According to r2SCAN+rVV10, C18H15ClN2O2S (space group P-1) has a field gradient Vzz (S) of -1.55 ×10²¹ V/m², a field gradient's asymmetry (S) of 0.11, a quadrupole coupling size (S) of 2.60 MHz, a highest NQR line (S) of 1.30 MHz, a field gradient Vzz (Cl) of 35.0 ×10²¹ V/m² and a field gradient's asymmetry (Cl) of 0.12.